Computed values

compound, space group, system, functional, remark, result
4H-SiC, P63mc, "P on Si's site next to Ti on Si's site, 4H polytype, charge 0, spin 1/2, on the quasi-cubic site of Si and the quasi-cubic site of Si, about C1 symmetry, nucleus: Si with 4 C at 1.84 to 1.91 Å, 3.02 Å from the atom with the most spin", PBEsol on HSE06 geometries, the isotropic part lacks core polarization, ²⁹Si Fermi contact term -36.0 MHz; ²⁹Si dipolar hyperfine coupling T (A∥ = a_iso + 2T) -0.40 MHz
an N dangling bond (backed by three Ga) with Se in place of the N near the interface of Si3N4 on the polar faces of GaN, -, "1.1 Å into the GaN from interface 2, the N face, (000-1), of GaN against Si3N4", TASK, one site in one model; a metastable level in HSE06; the defect moves or rebonds away from this site; the carrier is trapped on other atoms nearby; its depth differs with its charge; the same calculation in HSE06 missed its lab check, (+2/+1) charge transition level above the VBM of GaN 0.98 eV
TaBr5 + BCl3 → TaBr4Cl + BBrCl2 ligand-exchange transition state in the gas phase, -, "S = 0 pathway, step 2 of 2", ωB97X-D3(BJ), -, scissile Ta–Br bond distance 2.81 Å; Mayer bond order of the Ta–Br bond broken in the reaction 0.42; scissile B–Cl bond distance 2.43 Å; Mayer bond order of the B–Cl bond broken in the reaction 0.31; Ta–Cl distance (bond formed in the reaction) 2.40 Å; Mayer bond order of the Ta–Cl bond formed in the reaction 0.88
"SiH3CH3* ⟶ SiH2CH3* + H* on a 15.8 nm⁻² Si-precovered, Si-terminated PtSi(011) surface (b < a < c)", -, cell cross-section 1.58 nm^2, harmonic transition-state theory on optB88-vdW//rev-vdW-DF2, the same calculation in rev-vdW-DF2 missed its lab check on clean surfaces' barriers; the surface itself rearranges; the search may have missed a lower arrangement of the layer, decadic logarithm of the forward rate coefficient in s⁻¹ at 200 °C 3.8; decadic logarithm of the forward rate coefficient in s⁻¹ at 300 °C 5.2; decadic logarithm of the forward rate coefficient in s⁻¹ at 400 °C 6.2; base-10 logarithm of the reactive sticking coefficient at 300 °C -6.2
wurtzite CdSe, P63mc, "Pb on Cd's site, with the pure elements as reservoirs", hybrid DFT (HSE06), not checked against measurements, "defect formation enthalpy with the Fermi energy at midgap 1.16 eV; q minimizing the formation energy E_f(q) at EF = Eg/2 above the VBM 0.00 e; formation energy (charge +2, Fermi level at VBM) 0.23 eV; formation energy (charge +1, Fermi level at VBM) 0.49 eV; formation energy (charge 0, Fermi level at VBM) 1.16 eV"
pristine (111) facet of bixbyite-phase In2O3, -, "etch step *OH + *OH → *O + H2O(g) (H2O forming from OH and a neighbouring OH; once the site has reacted with 2 HBr), supercell cross-section 1.78 nm²", r2SCAN+rVV10, not checked against measurements; a better way to the gas may need less; the product is barely a minimum, desorption energy E_des of the volatile product 1.33 eV
a-In–Ga–Zn–O with cation ratio In:Ga:Zn = 2:1:2, -, "Zn atom (bonded to 3 O and 1 H; to 4 O without the defect; 1.71 Å from the defect) at an O vacancy with one H 2.3 Å away (charge -1; as H on metal; the missing O was bonded to 2 In and 1 Zn; the metals nearest to the vacant site are In at 1.6 Å, In at 1.8 Å, Zn at 2.3 Å, Zn at 2.8 Å and Zn at 3.3 Å)", DFT (r2SCAN), "such values missed their lab check; a learned potential made the glass; metals trap two of the electrons, and in HSE06 such forms are almost never as stable as charge +1", ⁶⁷Zn quadrupolar coupling constant C_Q 33.8 MHz; EFG asymmetry parameter η 0.44
non-crystalline SiC hydrogenated to 42 at.% H (cell formula Si40C44H60), -, "reaction Si-C + CH3OH → Si-OCH3 + H-C of one molecule with one Si-C bond, at one 1.88 Å bond chosen for a low-lying TS, where the attacked Si has 4 C neighbors and the leaving C has 4 Si, at 85°, 119° and 137° to the bond", r2SCAN+rVV10, the glass is a bond-switching model, ZPE correction to the energy of the unreacted molecule next to the bond (relative to the free gas and bare glass) 0.07 eV
"h-BN-like AlN with 4.17% Sb substitution on the cation sublattice, layers constrained to be planar", -, "unstressed, disorder represented by a single Al46Sb2N48 quasirandom cell", DFT-PBEsol, not checked against measurements, lattice constant a 3.332 Å; unit-cell parameter c 4.209 Å
bare monoclinic HfO2(-111), -, "reaction AlMe2* → AlMe* + Me* (further dissociation; following AlMe3 → AlMe2* + Me*; the grafted Al is bonded to two O of the surface), 1.31 nm² cell", r2SCAN+rVV10, not checked against measurements, "reaction energy (E_products − E_reactants) 0.83 eV; reaction energy (to the product, at the best site found) 0.70 eV"
surface reaction CHC_ads → C2_ads + H_ads on C54-type TiSi2(131) terminated by both Si and Ti atoms (axis convention a < b < c), -, -, r2SCAN+rVV10//rev-vdW-DF2, the same calculation in rev-vdW-DF2 missed its lab check, activation barrier relative to the adsorbed reactant 0.99 eV
V_O + Se near the interface of a-SiO2 on a-InGaZnO4, -, at a depth of 1.3 Å in amorphous InGaZnO4 from interface 1, TASK, one site in one model; a metastable level in HSE06; the glass itself may hold the carrier; includes a wider rearrangement of the stack; an unsure charge correction; the same calculation in HSE06 missed its lab check, thermodynamic transition level ε(+4/+3) relative to the valence band maximum of amorphous InGaZnO4 1.66 eV
Ga2O3 with an amorphous structure, -, "Ga atom (neighbours O at 1.82, 1.84, 1.87 and 1.87 Å; nearest metal Ga at 3.09 Å; 4.13 Å from the defect) at an O vacancy holding one H (charge 0; as H on metal; the missing O was bonded to 3 Ga; nearest metals Ga at 1.7 Å, Ga at 2.5 Å, Ga at 2.7 Å, Ga at 3.2 Å and Ga at 3.7 Å)", HSE06 on r2SCAN geometries, not checked against measurements; a learned potential made the glass; this method's Ga and In couplings were 30 to 70% too small in two measured radicals; the isotropic part lacks core polarization; this form is never the stable one in HSE06, ⁶⁹Ga isotropic hyperfine coupling constant 67.5 MHz; principal ⁶⁹Ga hyperfine coupling constant of smallest magnitude 64.9 MHz; ⁶⁹Ga hyperfine tensor eigenvalue of second-largest magnitude 65.4 MHz; ⁶⁹Ga hyperfine coupling Azz (largest-magnitude principal value) 72.3 MHz
"metal–ferroelectric–metal stack (Pca2_1 Hf0.5Zr0.5O2 (001) film, ZrN (001) electrodes, short-circuited)", -, "8 cation planes thick, ordered alloy, rock-salt ZrN strained to fit the film, abrupt single-domain model, polarization counted from cubic fluorite, polarized from bottom to top, with one O moved from the film's outermost layer into the electrode at the top interface, one per 53 Å², neutral cell", r2SCAN+rVV10, not checked against measurements, d(vacancy–nearest Zr) after relaxation 2.00 Å; d(vacancy–nearest O) after relaxation 2.51 Å; d(vacancy–nearest Hf) after relaxation 2.31 Å; distance of the migrated O to its nearest Zr in the relaxed structure 2.03 Å; distance of the migrated O to its nearest N in the relaxed structure 2.37 Å
reaction AlH2(Me-amd)* → AlH(Me-amd)* + H* on Al-terminated NiAl(100), -, "Me-amd: N,N'-dimethylacetamidinate", RPBE//rev-vdW-DF2, this method puts whole depositions too far uphill, ΔE_rxn (species adsorbed separately) 0.02 eV
o-Hf0.5Zr0.5O2(100)/a-SiO2 heterostructure, -, Zr atom (bonded to 1 H at 2.00 Å and 6 O at 2.06 to 2.20 Å; bonded to the added H; 1.6 Å into the orthorhombic Hf0.5Zr0.5O2 from the interface) at an O vacancy with added 2 H (charge +2; at the interface) in a stack, HSE06 ΔSCF, atoms' shifts narrowly missed their lab check; one small model of the interface; the alloy is an ordered stand-in, Zr 3d BE shift with respect to the mean line of pristine o-Hf0.5Zr0.5O2 0.44 eV